Crystal	Space group	Case	Functional	Electron affinity (EA) [eV]	expt.
rock-salt barium selenide	Fm-3m	(110) surface, film thickness 11.6 Å	r²SCAN	2.0	BaSe (cubic, Fm-3m): electron affinity 0.95 eV (298 K)
Sb2Se3	Pnma	sheet, 3 layers	HSE06@PBE	4.0	Sb2Se3 (Pnma): electron affinity 4.15 eV
zinc-blende boron arsenide	-	(110) surface, film thickness 10.2 Å	PBE+D3(BJ)	4.6	-
HfSSe	-	neutral missing Hf atom (v_Hf) in a sheet, calculated in a cell of 36 atoms	PBE	6.2	-